First-principles data

Task: estimate the HSE06 on r²SCAN+rVV10 geometries result for Be-doped m-Hf0.5Zr0.5O2 (P21/c), 3.12 cat% Be, with 1.56% compensating O vacancies (epitaxially strained to the (111) plane of the polar phase at 0% biaxial strain, in its own lowest-energy orientation, single Zr16Hf15BeO63 SQS) (remark: not checked against measurements; the monoclinic phase is strongly distorted).
Answer: energy relative to the polar orthorhombic Pca2_1 film 10.7 meV per formula unit